Relaxed structures from a DFT study of Ge on Zn's site in ZnSe (F-43m)

They can include metastable forms and reference structures, such as a clean host or a free molecule. Learned potentials proposed many of the starting structures, and made any amorphous part.

A periodic cell (GeSe128Zn127, charge +2), relaxed in r2SCAN:
256
Lattice="-11.3332 11.3332 11.3332 11.3332 -11.3332 11.3332 11.3332 11.3332 -11.3332" pbc="T T T"
Se 9.918 9.929 -9.914
Zn 11.328 8.514 -8.504
Zn 8.496 11.346 -8.496
Se 7.085 9.921 -7.08
Se 12.747 9.913 -7.086
Se 7.082 15.58 -7.082
Zn 11.328 5.662 -5.652
Zn 8.495 8.5 -5.666
Zn 14.159 8.492 -5.674
Zn 5.665 11.338 -5.661
Zn 11.328 11.332 -5.672
Zn 5.646 5.687 -5.637
Se 12.747 7.08 -4.253
Se 9.918 9.91 -4.256
Se 7.086 12.748 -4.251
Se 4.254 15.581 -4.253
Se 4.246 4.248 -4.245
Se 9.918 4.252 -4.237
Se 7.085 7.087 -4.245
Se 4.246 9.919 -4.247
Zn 2.863 17.02 -2.854
Zn 5.662 2.837 -2.819
Zn 11.337 2.829 -2.82
Zn 2.828 5.668 -2.828
Zn 8.496 5.67 -2.82
Zn 14.161 5.661 -2.834
Zn 5.665 8.505 -2.828
Zn 11.328 8.495 -2.834
Zn 2.847 11.338 -2.829
Zn 8.5 11.329 -2.838
Zn 5.68 14.17 -2.837
Se 4.249 1.415 -1.413
Se 9.919 1.414 -1.412
Se 15.582 1.419 -1.418
Se 1.417 4.247 -1.418
Se 18.414 4.246 -1.419
Se 7.081 4.252 -1.412
Se 12.751 4.251 -1.413
Se 4.244 7.089 -1.418
Se 9.918 7.084 -1.413
Se 15.58 7.079 -1.414
Se 7.086 9.916 -1.418
Se 12.745 9.913 -1.414
Se 4.262 12.748 -1.418
Se 9.912 12.747 -1.419
Se 1.444 15.584 -1.417
Zn 0.004 0.013 -0.003
Zn 16.996 0.013 0.004
Zn 2.833 2.833 0
Zn 8.5 2.833 0
Zn 14.166 2.833 0
Zn 0.004 5.653 0.004
Zn 5.662 5.671 0
Zn 11.338 5.671 0
Zn 16.996 5.653 -0.003
Zn 2.834 8.499 0.005
Zn 8.5 8.5 0
Zn 5.68 11.329 0.004
Zn 11.319 11.329 -0.004
Zn 2.878 14.166 0
Zn 0.052 11.281 0.081
Se 15.579 -1.412 1.415
Se 1.417 1.419 1.418
Se 7.081 1.414 1.413
Se 12.751 1.415 1.414
Se 18.414 1.42 1.419
Se -1.414 4.246 1.419
Se 15.582 4.247 1.418
Se 4.249 4.251 1.414
Se 9.919 4.252 1.413
Se 1.42 7.079 1.415
Se 7.082 7.084 1.414
Se 12.756 7.089 1.419
Se -1.416 9.889 1.418
Se 4.254 9.913 1.415
Se 9.913 9.916 1.418
Se 1.444 12.749 1.418
Se 7.087 12.747 1.419
Se 4.262 15.585 1.419
Se 1.402 18.402 1.42
Zn 11.328 -2.828 2.835
Zn 2.828 -0.001 2.828
Zn 8.496 -0.004 2.82
Zn 14.161 0.005 2.835
Zn 0.004 2.833 2.838
Zn 5.662 2.829 2.82
Zn 11.337 2.837 2.82
Zn 16.995 2.833 2.838
Zn -2.83 5.653 2.837
Zn 2.838 5.661 2.835
Zn 8.503 5.67 2.82
Zn 14.172 5.668 2.828
Zn 5.672 8.495 2.835
Zn 11.334 8.505 2.828
Zn 8.5 11.329 2.838
Zn 5.68 14.163 2.837
Zn 2.847 16.995 2.829
Zn 16.979 -2.804 2.854
Zn 0.021 8.47 2.854
Zn -2.752 11.281 2.886
Zn 2.863 11.312 2.854
Zn 0.052 14.085 2.886
Se 7.085 -1.42 4.246
Se 4.246 1.419 4.246
Se 9.918 1.415 4.238
Se 12.753 4.248 4.246
Se 7.081 4.252 4.238
Se 9.914 7.086 4.246
Se 1.402 15.586 4.236
Se -1.413 18.402 4.236
Se 4.246 18.413 4.247
Se 9.918 -4.244 4.256
Se 15.579 -4.246 4.254
Se 12.747 -1.414 4.253
Se -1.416 1.419 4.251
Se 15.577 1.415 4.256
Se 1.423 4.252 4.256
Se -1.419 7.079 4.254
Se 4.253 7.08 4.253
Se 1.421 9.912 4.254
Se 7.081 9.91 4.256
Se -1.416 12.749 4.277
Se 9.913 12.748 4.251
Se 4.254 12.752 4.253
Se -4.251 15.584 4.277
Zn 5.646 -0.021 5.637
Zn 8.5 2.833 5.622
Zn 11.354 5.687 5.637
Zn 11.328 -5.665 5.672
Zn 8.495 -2.834 5.666
Zn 14.159 -2.826 5.674
Zn 11.328 0.005 5.653
Zn -2.833 2.833 5.667
Zn 2.832 2.828 5.666
Zn 14.167 2.838 5.666
Zn -5.661 5.668 5.661
Zn 0.001 5.661 5.672
Zn 5.671 5.662 5.653
Zn -2.829 8.499 5.667
Zn 2.84 8.492 5.674
Zn 8.504 8.5 5.666
Zn -5.662 11.338 5.681
Zn 0.021 11.312 5.696
Zn 5.672 11.332 5.672
Zn -2.833 14.166 5.712
Zn 2.834 14.162 5.667
Zn 5.665 16.994 5.661
Se 7.085 -4.255 7.08
Se 12.747 -4.247 7.086
Se 4.246 -1.421 7.079
Se 9.92 -1.402 7.098
Se 1.412 1.419 7.08
Se 7.082 1.416 7.056
Se 12.735 1.413 7.098
Se -1.42 4.251 7.082
Se 4.264 4.253 7.098
Se 9.917 4.251 7.056
Se -4.252 7.089 7.077
Se 1.42 7.08 7.086
Se 7.08 7.069 7.098
Se 12.754 7.087 7.079
Se -7.08 9.919 7.08
Se -1.419 9.913 7.088
Se 4.253 9.913 7.086
Se 9.914 9.921 7.08
Se -4.252 12.748 7.096
Se 1.42 12.752 7.088
Se 7.082 12.753 7.083
Se 4.244 15.585 7.077
Zn 8.419 -0.052 8.448
Zn 5.614 2.752 8.448
Zn 11.385 2.914 8.448
Zn 8.581 5.719 8.448
Zn 8.496 -5.68 8.496
Zn 5.646 -2.863 8.48
Zn 11.328 -2.847 8.505
Zn 2.804 -0.021 8.479
Zn -0.014 2.829 8.496
Zn -2.834 5.671 8.496
Zn 2.819 5.662 8.505
Zn -5.661 8.505 8.499
Zn 0.001 8.494 8.505
Zn 5.671 8.514 8.505
Zn 11.354 8.529 8.48
Zn -8.495 11.338 8.499
Zn -2.83 11.329 8.514
Zn 2.838 11.332 8.505
Zn 8.503 11.346 8.496
Zn 5.662 14.166 8.496
Se 9.919 -9.913 9.914
Se 9.918 -4.262 9.915
Se 7.082 -1.444 9.916
Se 12.735 -1.402 9.913
Se 4.223 1.416 9.916
Se 9.89 1.443 9.944
Se 7.109 4.223 9.943
Se -4.246 4.252 9.914
Se 1.404 4.252 9.915
Se -7.079 7.086 9.919
Se -1.42 7.084 9.915
Se 4.264 7.069 9.913
Se 9.917 7.11 9.916
Se -9.913 9.921 9.919
Se -4.251 9.916 9.92
Se 1.423 9.91 9.915
Se 7.081 9.929 9.915
Zn 8.5 -8.5 11.333
Zn 8.5 -2.879 11.333
Zn 2.833 -2.834 11.329
Zn 5.614 -0.052 11.252
Zn -2.834 2.833 11.333
Zn 2.788 2.833 11.333
Ge 8.499 2.833 11.334
Zn -5.653 5.67 11.329
Zn -0.014 5.67 11.337
Zn 11.385 5.719 11.252
Zn -8.499 8.5 11.329
Zn -2.833 8.5 11.333
Zn 2.832 8.5 11.338
Zn 8.5 8.545 11.333
Zn -5.671 11.329 11.334
Zn 0.004 11.329 11.333
Zn 5.614 5.719 11.414
Se 7.109 1.443 12.724
Se 9.89 4.224 12.724
Se 1.412 7.087 12.748
Se -1.416 9.915 12.747
Se 7.081 -4.262 12.752
Se 4.264 -1.402 12.754
Se 1.404 1.415 12.752
Se -1.421 4.252 12.752
Se 4.222 4.251 12.751
Se -4.247 7.084 12.751
Se 7.082 7.11 12.751
Se -7.09 9.91 12.752
Zn 5.671 -2.848 14.162
Zn 2.819 0.004 14.162
Zn -0.014 2.837 14.171
Zn 5.614 2.914 14.219
Zn -2.833 5.671 14.171
Zn 2.804 5.687 14.187
Zn 8.419 5.719 14.219
Zn -5.668 8.494 14.161
Se 4.253 -4.247 15.58
Se 1.42 -1.414 15.58
Se 7.08 -1.402 15.569
Se 4.264 1.413 15.569
Se 1.412 4.248 15.587
Se -4.247 4.251 15.584
Zn 2.841 -2.826 16.993
Zn 0.001 0.005 16.995
Zn -2.834 2.833 17
Zn 2.832 2.838 17.001
Se 1.423 1.415 18.411
Se -1.416 4.247 18.416
Zn 0.004 2.833 19.829

A periodic cell (GeSe128Zn127, charge +1, net moment 1 μB), relaxed in r2SCAN:
256
Lattice="-11.3332 11.3332 11.3332 11.3332 -11.3332 11.3332 11.3332 11.3332 -11.3332" pbc="T T T"
Se 9.917 9.921 -9.915
Zn 11.333 8.512 -8.499
Zn 8.498 11.339 -8.498
Se 9.922 7.092 -7.074
Se 7.084 9.919 -7.082
Zn 5.656 5.677 -5.652
Zn 11.333 5.667 -5.655
Zn 8.496 8.51 -5.657
Zn 14.164 8.498 -5.669
Zn 5.667 11.336 -5.665
Zn 11.33 11.334 -5.668
Se 4.252 9.915 -4.251
Se 4.252 15.582 -4.251
Se 4.248 4.249 -4.247
Se 9.917 4.251 -4.245
Se 15.586 4.251 -4.247
Se 7.084 7.085 -4.247
Se 12.751 7.084 -4.248
Se 9.917 9.919 -4.247
Se 7.084 12.75 -4.25
Zn 5.665 2.835 -2.827
Zn 11.334 2.832 -2.827
Zn 17.001 2.832 -2.832
Zn 2.831 5.666 -2.83
Zn 8.498 5.668 -2.827
Zn 14.165 5.663 -2.832
Zn 5.667 8.501 -2.83
Zn 11.33 8.498 -2.832
Zn 2.845 11.333 -2.834
Zn 8.499 11.335 -2.832
Zn 5.672 14.168 -2.835
Zn 2.848 17.01 -2.843
Se 4.249 1.417 -1.415
Se 9.916 1.417 -1.416
Se 15.583 1.418 -1.416
Se 1.416 4.249 -1.416
Se 7.083 4.25 -1.416
Se 12.749 4.25 -1.415
Se 4.252 7.08 -1.418
Se 9.916 7.083 -1.415
Se 15.581 7.081 -1.415
Se 1.426 9.907 -1.423
Se 7.084 9.917 -1.416
Se 12.747 9.915 -1.415
Se 4.254 12.749 -1.418
Se 1.429 15.584 -1.417
Zn 0.001 0.006 -0.001
Zn 5.668 0.001 -0.001
Zn 11.331 0.001 0.001
Zn 16.998 0.006 0.002
Zn 2.833 2.833 0
Zn 8.5 2.833 0
Zn 14.166 2.833 0
Zn 0.001 5.661 0.002
Zn 5.668 5.665 0.001
Zn 11.331 5.665 -0.001
Zn 16.998 5.661 -0.001
Zn 2.843 8.49 0.004
Zn 8.499 8.5 0
Zn 14.156 8.49 -0.004
Zn 0.045 11.287 0.037
Zn 5.672 11.332 0.002
Zn 11.327 11.332 -0.002
Zn 2.854 14.166 0
Zn 0.045 17.046 -0.037
Se 4.252 -1.414 1.418
Se 9.916 -1.417 1.416
Se 15.581 -1.414 1.416
Se 1.416 1.418 1.417
Se 7.083 1.417 1.416
Se 12.749 1.417 1.416
Se 18.416 1.418 1.416
Se -1.417 4.249 1.416
Se 4.25 4.25 1.416
Se 9.916 4.25 1.416
Se 15.583 4.249 1.417
Se 1.418 7.081 1.416
Se 7.083 7.083 1.416
Se 12.747 7.08 1.418
Se -1.416 9.904 1.418
Se 4.252 9.915 1.416
Se 9.915 9.916 1.417
Se 1.429 12.749 1.418
Se 7.084 12.75 1.416
Se 4.254 15.584 1.418
Se 1.425 18.426 1.423
Se -1.361 15.639 1.473
Zn 11.33 -2.832 2.833
Zn 16.989 -2.819 2.843
Zn 2.831 0.001 2.83
Zn 8.498 -0.002 2.828
Zn 14.165 0.003 2.833
Zn -0.002 2.832 2.832
Zn 5.665 2.832 2.828
Zn 11.334 2.835 2.828
Zn 17.001 2.834 2.832
Zn -2.832 5.661 2.835
Zn 2.834 5.663 2.833
Zn 8.501 5.668 2.828
Zn 14.168 5.666 2.83
Zn 0.01 8.485 2.843
Zn 5.669 8.498 2.833
Zn 11.332 8.501 2.83
Zn 2.848 11.323 2.843
Zn 8.501 11.335 2.832
Zn 5.672 14.165 2.835
Zn 2.845 17 2.834
Zn -2.797 11.287 2.879
Zn 0.045 14.129 2.879
Zn -2.87 17.045 2.879
Se 7.084 -1.418 4.247
Se 12.751 -1.418 4.248
Se 4.248 1.418 4.248
Se 9.917 1.416 4.245
Se 15.586 1.415 4.247
Se 12.751 4.249 4.247
Se 1.413 4.251 4.247
Se 7.082 4.251 4.245
Se 4.248 7.084 4.248
Se 9.915 7.085 4.247
Se 7.082 9.919 4.247
Se 4.252 -4.249 4.251
Se 15.582 -4.249 4.251
Se 1.417 -1.415 4.251
Se -1.417 1.418 4.25
Se -4.25 4.249 4.25
Se -1.418 7.081 4.252
Se 15.582 7.081 4.251
Se -4.257 9.907 4.259
Se 1.417 9.915 4.251
Se 12.747 9.915 4.251
Se -1.416 12.749 4.263
Se 4.252 12.751 4.252
Se -4.251 15.584 4.263
Se 1.425 15.589 4.259
Zn 8.5 2.833 5.646
Zn 11.33 -5.667 5.668
Zn 8.496 -2.843 5.657
Zn 14.164 -2.831 5.669
Zn 5.656 -0.01 5.652
Zn 11.333 -0.001 5.655
Zn -2.834 2.833 5.667
Zn 2.823 2.83 5.657
Zn 14.176 2.837 5.657
Zn -5.664 5.666 5.665
Zn -0.001 5.663 5.668
Zn 5.666 5.667 5.655
Zn 11.343 5.677 5.652
Zn -2.83 8.49 5.676
Zn 2.835 8.498 5.669
Zn 8.503 8.51 5.657
Zn -5.667 11.333 5.678
Zn 0.01 11.323 5.681
Zn 5.669 11.334 5.668
Zn -2.834 14.166 5.688
Zn 2.843 14.163 5.676
Zn 5.667 16.997 5.665
Se 9.916 -7.084 7.083
Se 7.084 -4.252 7.082
Se 12.751 -4.252 7.082
Se 4.249 -1.418 7.082
Se 9.922 -1.426 7.074
Se 1.414 1.418 7.082
Se 7.082 1.416 7.071
Se 12.759 1.41 7.074
Se -1.418 4.25 7.083
Se 4.24 4.256 7.074
Se 9.917 4.251 7.071
Se -4.252 7.08 7.086
Se 1.414 7.084 7.082
Se 7.077 7.092 7.074
Se 12.75 7.084 7.082
Se -7.085 9.915 7.086
Se -1.418 9.915 7.086
Se 4.249 9.919 7.082
Se 9.915 9.919 7.082
Se -4.251 12.749 7.088
Se 1.418 12.751 7.086
Se 7.083 12.751 7.083
Zn 11.331 -8.499 8.502
Zn 8.498 -5.672 8.498
Zn 5.656 -2.848 8.49
Zn 11.333 -2.845 8.499
Zn 2.818 -0.01 8.49
Zn 8.463 -0.046 8.454
Zn -0.006 2.832 8.498
Zn 5.62 2.797 8.454
Zn 11.379 2.87 8.454
Zn -2.833 5.665 8.501
Zn 2.821 5.667 8.499
Zn 8.536 5.712 8.454
Zn -5.664 8.501 8.501
Zn -0.001 8.498 8.503
Zn 5.666 8.512 8.499
Zn 11.343 8.514 8.49
Zn -8.499 11.336 8.501
Zn -2.832 11.331 8.506
Zn 2.834 11.334 8.503
Zn 8.501 11.339 8.498
Se 9.916 -9.916 9.917
Se 7.083 -7.084 9.917
Se 9.917 -4.255 9.916
Se 7.082 -1.429 9.916
Se -1.418 1.417 9.917
Se 4.237 1.416 9.916
Se 9.972 1.36 9.86
Se -4.249 4.25 9.917
Se 1.411 4.251 9.916
Se 7.027 4.306 9.86
Se -7.081 7.085 9.918
Se -1.418 7.083 9.917
Se 4.24 7.092 9.91
Se 9.917 7.096 9.916
Se -9.915 9.919 9.918
Se -4.25 9.916 9.918
Se 1.413 9.919 9.915
Se 7.082 9.921 9.916
Zn 8.499 -8.5 11.333
Zn 8.5 -2.854 11.333
Zn 5.621 -0.046 11.297
Zn -2.834 2.833 11.333
Zn 2.812 2.833 11.333
Ge 8.5 2.833 11.333
Zn -5.661 5.668 11.332
Zn -0.006 5.668 11.335
Zn -8.491 8.51 11.329
Zn -2.834 8.5 11.333
Zn 2.823 8.51 11.337
Zn 8.499 8.521 11.333
Zn 5.62 5.712 11.37
Se -1.418 4.25 12.75
Se -4.249 7.083 12.75
Se 1.414 7.085 12.749
Se 7.082 -4.255 12.751
Se 4.24 -1.426 12.756
Se 1.411 1.416 12.751
Se 7.027 1.36 12.806
Se 4.237 4.251 12.751
Se 7.082 7.096 12.751
Zn 5.666 -2.845 14.167
Zn 2.821 -0.001 14.167
Zn -0.006 2.835 14.168
Zn 5.62 2.87 14.212
Zn -2.835 5.665 14.165
Zn 2.818 5.677 14.176
Zn -5.666 8.498 14.163
Se -1.418 1.417 15.583
Se 4.24 1.41 15.592
Se -4.249 4.25 15.583
Se 1.414 4.249 15.585
Se -1.416 7.081 15.58
Zn 2.835 -2.831 16.998
Zn -0.001 0.003 16.998
Zn -2.834 2.833 17
Zn 2.823 2.837 17.01
Se 1.413 1.415 18.419

A periodic cell (GeSe128Zn127), relaxed in r2SCAN:
256
Lattice="-11.3332 11.3332 11.3332 11.3332 -11.3332 11.3332 11.3332 11.3332 -11.3332" pbc="T T T"
Se 9.788 9.788 -9.788
Zn 11.333 8.453 -8.453
Zn 8.452 11.334 -8.453
Se 9.907 7.049 -7.048
Se 7.048 9.907 -7.048
Zn 5.664 5.664 -5.664
Zn 8.494 8.494 -5.658
Zn 11.335 5.646 -5.645
Zn 5.645 11.335 -5.645
Se 15.575 4.255 -4.255
Se 9.915 9.916 -4.252
Se 4.254 15.576 -4.255
Se 4.248 4.248 -4.248
Se 9.915 4.237 -4.236
Se 7.078 7.078 -4.242
Se 12.749 7.083 -4.248
Se 4.236 9.915 -4.236
Se 7.082 12.749 -4.248
Zn 5.669 2.834 -2.834
Zn 11.335 2.825 -2.825
Zn 16.991 2.839 -2.839
Zn 2.833 5.669 -2.834
Zn 8.501 5.665 -2.83
Zn 14.163 5.668 -2.832
Zn 5.664 8.501 -2.83
Zn 11.332 8.5 -2.835
Zn 2.824 11.335 -2.825
Zn 8.5 11.333 -2.835
Zn 5.668 14.164 -2.832
Zn 2.838 16.991 -2.839
Se 4.25 1.418 -1.418
Se 9.913 1.413 -1.413
Se 15.585 1.417 -1.417
Se 12.75 4.249 -1.415
Se 1.418 4.251 -1.418
Se 7.084 4.25 -1.416
Se 4.25 7.085 -1.416
Se 9.918 7.084 -1.417
Se 1.412 9.914 -1.413
Se 7.084 9.918 -1.417
Se 4.248 12.75 -1.415
Se 1.417 15.585 -1.417
Ge 0 0 0
Zn 5.666 0 0
Zn 11.333 0 0
Zn 16.999 0 0
Zn 8.498 2.833 0.001
Zn 14.167 2.833 0
Zn 2.879 2.88 0
Zn -0.001 5.667 0
Zn 5.687 5.688 -0.002
Zn 11.333 5.667 0
Zn 2.832 8.498 0.001
Zn 8.508 8.508 -0.002
Zn -0.001 11.333 0
Zn 5.666 11.333 0
Zn 2.832 14.168 0
Zn -0.001 16.999 0
Se 4.25 -1.418 1.418
Se 9.913 -1.413 1.413
Se 15.585 -1.417 1.418
Se 7.081 1.417 1.418
Se 12.752 1.413 1.413
Se 18.415 1.418 1.418
Se 9.915 4.249 1.415
Se -1.419 4.251 1.418
Se 4.284 4.285 1.426
Se 15.581 4.25 1.416
Se 1.417 7.081 1.418
Se 7.096 7.097 1.418
Se 12.748 7.084 1.418
Se -1.414 9.914 1.413
Se 4.248 9.916 1.415
Se 9.92 9.92 1.419
Se 7.084 12.748 1.418
Se 1.412 12.752 1.413
Se -1.418 15.585 1.418
Se 4.25 15.582 1.416
Se 1.418 18.415 1.418
Se 1.545 1.545 1.546
Zn 5.669 -2.834 2.834
Zn 11.335 -2.825 2.825
Zn 16.991 -2.839 2.839
Zn 8.498 0 2.833
Zn 14.167 -0.001 2.833
Zn 5.674 2.839 2.839
Zn 11.33 2.825 2.825
Zn 16.996 2.834 2.834
Zn -2.835 5.669 2.834
Zn 2.838 5.675 2.839
Zn 8.502 5.668 2.832
Zn 14.164 5.665 2.831
Zn 0 8.498 2.833
Zn 5.668 8.502 2.832
Zn 11.333 8.5 2.835
Zn -2.825 11.335 2.825
Zn 2.824 11.331 2.825
Zn 8.5 11.334 2.835
Zn -0.001 14.168 2.833
Zn 5.664 14.165 2.831
Zn -2.839 16.992 2.839
Zn 2.834 16.997 2.834
Zn 2.88 0 2.881
Zn -0.001 2.88 2.881
Se 4.248 -4.248 4.249
Se 9.915 -4.237 4.237
Se 12.75 -1.415 4.249
Se 9.915 1.415 4.249
Se -4.249 4.248 4.248
Se 12.75 4.237 4.237
Se 9.916 7.083 4.249
Se -4.237 9.915 4.237
Se 1.414 9.916 4.249
Se 7.082 9.917 4.249
Se -1.416 12.75 4.249
Se 4.236 12.751 4.237
Se 15.575 -4.255 4.255
Se 1.418 -1.418 4.251
Se 7.084 -1.416 4.251
Se -1.419 1.418 4.251
Se 4.284 1.426 4.285
Se 15.581 1.416 4.251
Se 1.425 4.285 4.285
Se 7.09 4.255 4.255
Se -1.417 7.084 4.251
Se 4.254 7.091 4.255
Se -4.255 15.576 4.255
Se 1.416 15.582 4.251
Zn 11.335 -5.646 5.646
Zn 11.33 5.645 5.646
Zn -5.646 11.335 5.646
Zn 5.645 11.331 5.646
Zn 5.664 -5.664 5.665
Zn 2.834 -2.834 5.67
Zn 8.501 -2.831 5.665
Zn 14.163 -2.832 5.669
Zn -0.001 0 5.667
Zn 5.687 -0.002 5.688
Zn 11.333 0 5.667
Zn -2.835 2.834 5.67
Zn 2.838 2.839 5.675
Zn 8.502 2.832 5.669
Zn 14.164 2.831 5.665
Zn -5.665 5.664 5.665
Zn -0.003 5.688 5.688
Zn 5.668 5.669 5.669
Zn -2.831 8.501 5.665
Zn 2.831 8.502 5.669
Zn 8.498 8.499 5.664
Zn -0.001 11.333 5.667
Zn -2.832 14.164 5.669
Zn 2.83 14.165 5.665
Se 9.907 -7.049 7.049
Se 12.758 7.048 7.049
Se -7.049 9.907 7.049
Se 7.048 12.759 7.049
Se 7.078 -4.243 7.079
Se 12.749 -4.249 7.083
Se 4.25 -1.416 7.085
Se 9.917 -1.417 7.084
Se 1.417 1.417 7.081
Se 7.096 1.418 7.097
Se 12.748 1.417 7.084
Se 9.916 4.249 7.083
Se -1.417 4.25 7.085
Se 4.254 4.255 7.091
Se -4.243 7.078 7.079
Se 1.417 7.097 7.097
Se 7.084 7.085 7.085
Se -1.418 9.918 7.084
Se 4.248 9.917 7.083
Se 9.914 9.915 7.082
Se -4.249 12.749 7.083
Se 1.417 12.748 7.084
Zn 11.333 -8.453 8.453
Zn 8.494 -5.658 8.495
Zn 5.664 -2.831 8.502
Zn 11.332 -2.835 8.5
Zn 2.832 0 8.499
Zn 8.508 -0.002 8.509
Zn 0 2.833 8.498
Zn 5.668 2.832 8.503
Zn 11.333 2.835 8.5
Zn -2.831 5.665 8.502
Zn 2.831 5.668 8.503
Zn 8.498 5.664 8.499
Zn -5.659 8.494 8.495
Zn -0.003 8.508 8.509
Zn 5.663 8.499 8.499
Zn 11.332 8.453 8.453
Zn -8.454 11.333 8.453
Zn -2.835 11.333 8.5
Zn 2.834 11.334 8.5
Zn 8.452 11.333 8.453
Se 9.787 -9.788 9.788
Se -9.788 9.787 9.788
Se 7.048 -7.049 9.908
Se 9.915 -4.252 9.916
Se 4.236 -4.237 9.916
Se 1.412 -1.413 9.914
Se 7.084 -1.417 9.918
Se -1.414 1.413 9.914
Se 4.248 1.415 9.916
Se 9.919 1.419 9.92
Se -4.237 4.237 9.916
Se 1.414 4.249 9.916
Se 7.082 4.249 9.917
Se -7.049 7.048 9.908
Se -1.418 7.084 9.918
Se 4.248 7.083 9.917
Se 9.914 7.082 9.915
Se -4.253 9.916 9.916
Se 1.419 9.92 9.92
Se 7.082 9.915 9.915
Zn 8.452 -8.453 11.334
Zn 5.645 -5.645 11.336
Zn 2.824 -2.825 11.336
Zn 8.5 -2.835 11.333
Zn -0.001 0 11.333
Zn 5.666 0 11.333
Zn -2.825 2.825 11.336
Zn 2.824 2.825 11.331
Zn 8.5 2.835 11.334
Zn -5.646 5.645 11.336
Zn 5.645 5.645 11.331
Zn -0.001 5.667 11.333
Zn -8.453 8.453 11.334
Zn -2.836 8.5 11.333
Zn 2.834 8.5 11.334
Zn 8.452 8.453 11.333
Se 7.082 -4.249 12.75
Se 7.084 1.417 12.748
Se -4.249 7.083 12.75
Se 1.417 7.084 12.748
Se 4.248 -1.415 12.751
Se 1.412 1.413 12.753
Se -1.416 4.249 12.751
Se 4.236 4.237 12.751
Se 7.048 7.049 12.759
Zn 5.668 -2.832 14.164
Zn 2.832 -0.001 14.168
Zn -0.001 2.833 14.168
Zn 5.664 2.831 14.165
Zn -2.832 5.668 14.164
Zn 2.83 5.665 14.165
Se 4.254 -4.255 15.576
Se 1.417 -1.417 15.585
Se -1.418 1.417 15.585
Se 4.25 1.416 15.582
Se -4.255 4.255 15.576
Se 1.416 4.25 15.582
Zn 2.838 -2.839 16.992
Zn -0.001 0 17
Zn -2.839 2.839 16.992
Zn 2.833 2.834 16.997
Se 1.418 1.418 18.416
